Simulation summary

When BaPbSn2O6 (barium lead tin oxide) in Imm2 is calculated with HSE06@PBE, the calculated E_g^dir is 3.230 eV.

When a freestanding sheet of Sn2SO (-1% biaxial strain in its plane) is calculated with RPBE (remark: doubtful), the ionization energy is 4.9 eV.

We ran r²SCAN on Cd6SSe5 in R3 and found that its formation enthalpy is -0.8 eV/atom.

When ScLuAl2O6 in P21/c (at 6 GPa) is calculated with r²SCAN, the lattice constant a is 8.045 Å, the b lattice parameter is 5.154 Å, the length of lattice vector c is 5.169 Å, the crystal density is 5.744 g/cc, the average nearest-neighbour interatomic distance is 1.836 Å and the shortest Al nearest-neighbour distance is 1.723 Å.

When KScZr2O6 (potassium scandium zirconium oxide) in Amm2 is calculated with SevenNet-0 (machine-learned potential), the atomic volume is 15 A^3/atom.

When Ga7P6As in Imm2 (+2% uniaxial strain along [100], other dimensions held) is calculated with LDA, the hole effective mass m_h* harmonically averaged over directions is 0.159 mₑ.

When GaAl5Sb6 (gallium aluminum antimonide) in P3m1 is calculated with PBE, the calculated VBM–CBM gap is 0.6 eV.

We ran SevenNet-l3i5 (machine-learned potential) on Ba2RuPbO6 in P4/mmm and found that its Voigt–Reuss–Hill shear modulus is 64.78 GPa, its Hill-averaged Young's modulus is 161.7 GPa, its elastic tensor component C11 is 223.8 GPa, its elastic tensor component C12 is 62.52 GPa, its elastic tensor component C13 is 52.56 GPa and its elastic tensor component C33 is 185.1 GPa.

When rock-salt LiCl in Fm-3m is calculated with PBE, the m_e* is 0.47 mₑ.

We ran SevenNet-l3i5+D3(BJ) (machine-learned potential) on Ba2ZrSnO6 in P4/mmm and found that its Voigt–Reuss–Hill shear modulus is 93.07 GPa, its Hill-averaged Young's modulus is 231.6 GPa, its Poisson's ratio (Voigt–Reuss–Hill average) is 0.244, its polycrystalline longitudinal elastic wave velocity v_l is 6.494 km/s, its isotropic aggregate V_S is 3.778 km/s and its elastic Debye temperature θ_D is 508.4 K.

When MgLaYO4 (magnesium lanthanum yttrium oxide) in I4mm (on the lattice of MgLaScO4) is calculated with PBE, the hole effective mass m_h* harmonically averaged over directions is 2.329 mₑ.

When ordered Sn2.25Si0.75O4 in C222 (+1.5% biaxial strain in the (001) plane) is calculated with r²SCAN, the lattice constant a is 11.93 Å, the b lattice parameter is 12.16 Å, the length of lattice vector c is 5.696 Å, the crystal density is 5.663 g/cc, the average nearest-neighbour interatomic distance is 1.917 Å and the shortest Si nearest-neighbour distance is 1.778 Å.